Formula; Case; Theory; Remark; FM slab spin moment difference, coated minus uncoated [μB per molecule]
bare Co(0001) surface; ordered monolayer of the phosphonic acid C12H27O3P (R-PO(OH)2 → RPO3H* + ½ H2, R = dodecyl), molecules packed at 3.81 per nm², 1 to a cell; BEEF-vdW on rev-vdW-DF2 geometries; "not checked against measurements; uncertain by about 0.2 μB"; 0.1